At the r2SCAN level, Sc10Ge3Bi3 [P-62m] shows a nearest-neighbour Sc–Ge distance of 2.79 Å, a minimum Sc–Sc interatomic distance of 2.81 Å and a nearest-neighbour Sc–Bi distance of 2.86 Å.

According to r2SCAN, Li4RuO5 [C2/c] has a nearest-neighbour Ru–O distance of 1.79 Å and a nearest-neighbour Li–O distance of 1.93 Å.

According to r2SCAN, AgRhF5 [C2/c] has a nearest-neighbour Rh–F distance of 1.90 Å and a nearest-neighbour Ag–F distance of 2.24 Å.

At the r2SCAN level, Fe3GaN [R-3m] shows a nearest-neighbour Fe–N distance of 1.91 Å and a nearest-neighbour Fe–Ga distance of 2.66 Å.

At the r2SCAN level, Sc2HfRh3Si3 [Amm2] shows a nearest-neighbour Rh–Si distance of 2.49 Å, a nearest-neighbour Hf–Si distance of 2.73 Å and a nearest-neighbour Sc–Si distance of 2.73 Å.

At the r2SCAN level, Ag2ZrIn [Fm-3m] shows a nearest-neighbour Ag–In distance of 2.93 Å and a nearest-neighbour Ag–Zr distance of 2.93 Å.

According to r2SCAN+rVV10, BaAg2(CO3)2 [P-3] has a nearest-neighbour C–O distance of 1.29 Å, a nearest-neighbour Ag–O distance of 2.27 Å and a nearest-neighbour Ba–O distance of 2.64 Å.

According to r2SCAN, Ca3Zn2P4 [C2/m] has a minimum P–P interatomic distance of 2.24 Å, a nearest-neighbour Zn–P distance of 2.44 Å and a nearest-neighbour Ca–P distance of 2.87 Å.